Calculated properties

rutile cobalt difluoride, -3.6% biaxial strain in the (001) plane
functional: PBE
calculated band gap: 0.53 eV

Ga4TeSeS2 [P3m1, No. 156]
functional: LDA
calculated band gap: 0.20 eV

dolomite-type MgCdC2O6 [R-3], +3.6% shear strain between [1-100] and [0001]
functional: HSE06@PBE
calculated band gap: 5.34 eV

Sc3InGa2N6 [P3m1], -1.2% biaxial strain in the (0001) plane
functional: r2SCAN
calculated band gap: 1.43 eV